DFT results

r2SCAN meta-GGA predicts that a (0 1 0) slab of ordered Ga₀.₅Al₀.₅As₀.₂₅Sb₀.₇₅ (Cm) (8.5 Å film) has a calculated E_gap of 1.04 eV.
As measured, PbSe (halite, Fm-3m) has a band gap of 0.27 eV. r²SCAN+rVV10 predicts that PbSe (C2/m) (remark: doubtful: the gap is so narrow that the bands may be crossed or inverted) has a calculated E_gap of 0.12 eV.